Q: What does r2SCAN on HSE06 geometries give for F_O-N_O in anatase titanium dioxide (I4_1/amd) (charge +1, spin 1/2, about Cs symmetry, nucleus: Ti with 4 O at 1.81 to 1.98 Å, 1 N at 2.05 Å and 1 F at 2.12 Å, 2.05 Å from the atom with the most spin) (remark: this charge is never the stable one)?
A: The e²qQ/h of ⁴⁷Ti is 30.2 MHz and the Voronoi spin population of the atom is 0.006 electrons.

Q: What does HSE06 give for F_O-Ti_Hf in polar orthorhombic hafnium oxide (Pca2_1) (charge +2, spin 1/2, on the O site with 3 Hf at a mean 2.10 Å, about C1 symmetry, nucleus: Ti with 6 O at 1.88 to 2.10 Å and 1 F at 2.47 Å, part of the defect, 2.1 Å from the atom with the most spin) (remark: not checked against measurements; the electron may be partly the host's own)?
A: The e²qQ/h of ⁴⁷Ti is 45.7 MHz and the electric field gradient asymmetry parameter is 0.14.